## the reaction Rh(EtCp)(cod)* → Rh(cyclo[CCH2CH2CHCHCH2CH2CH])(EtCp)* + H* on Rh(211) precovered with 1.1 (EtCp) per nm², 1.78 nm² cell, cod: 1,5-cyclooctadiene
harmonic transition-state theory on r2SCAN+rVV10//rev-vdW-DF2 results
remark: the same calculation in rev-vdW-DF2 missed its lab check on clean surfaces' barriers; an adsorbate's ring lies on the surface, and has nearly left its metal; DFT didn't follow the whole path; the slab's lower magnetic state isn't used; may be too fast, as any rise to the separated fragments isn't counted
log10 of the forward rate constant in s⁻¹ (200 °C): 11.8
log10 of the forward rate constant in s⁻¹ (300 °C): 11.8
log10 of the forward rate constant in s⁻¹ (400 °C): 11.9

## gaseous CH2FCl, name: chlorofluoromethane
binary-encounter-Bethe (BEB) theory on G0W0 levels//ωB97X-D3(BJ) results
remark: not checked against measurements
electron energy at the peak of the ionization cross section: 84 eV

## the reaction Al(C2H5)3* → Al(C2H5)2* + C2H5* on Al/Sc-terminated Al3Sc(111) precovered with 2.5 (MeCp) per nm², 2.03 nm² cell
harmonic transition-state theory on rev-vdW-DF2 results
remark: this method missed its lab check on clean surfaces' barriers; the surface itself rearranges; the layer rearranges into a higher form than its reference, and a lower one may exist; may include a further rebuilding of the surface; may be too fast, as any rise to the separated fragments isn't counted
log10 of the forward rate constant in s⁻¹ (200 °C): -0.9
log10 of the forward rate constant in s⁻¹ (300 °C): 1.1
log10 of the forward rate constant in s⁻¹ (400 °C): 2.5

## gas-phase protolysis MoO2(acac)2 + CH3OH → MoO2(CH3O)(acac) + Hacac, Hacac: acetylacetone (enol), acac: acetylacetonate
ωB97M-V//ωB97X-D3(BJ) results
Eckart tunneling factor at the highest transition state (100 °C): 1
Eckart tunneling factor at the highest transition state (200 °C): 1
Eckart tunneling factor at the highest transition state (300 °C): 1
Eckart tunneling factor at the highest transition state (400 °C): 1